Calculated properties

compound	space group	case	method	result
cubic Rh-Zn-Al compound Rh2ZnAl	No. 225	ε_[001] = +1%, uniaxial	HSE06	lowest optical phonon frequency at Γ (imaginary shown as negative) 201.9 cm^-1
AuPd	P-6m2	on the lattice of PtPd	SCAN+rVV10	DOS near EF (about ±0.2 eV) 0.527 states/eV per atom; avg. Fermi velocity vF 6.347 10⁵ m/s